Simulation summary

harmonic phonons (r²SCAN+U+rVV10, with PBEsol+U's Born charges) run on K6Li2MnW6O24·12H2O (R-3m, #166) finished: lowest q = 0 optical phonon wavenumber at the r2SCAN+U level (negative for an unstable mode) = 18 cm⁻¹, r2SCAN+U maximum zone-center phonon frequency without the nonanalytic correction = 3702 cm⁻¹, lowest vibrational frequency among modes that double the unit cell (r2SCAN with Hubbard U, negative for an unstable mode) = 16 cm⁻¹, wavenumber of the largest imaginary mode at the r²SCAN+U level (written as negative, 0 if absent) = 0 cm⁻¹, upper limit of the r²SCAN+U phonon spectrum = 3720 cm⁻¹, average phonon frequency (r2SCAN+U) = 780 cm⁻¹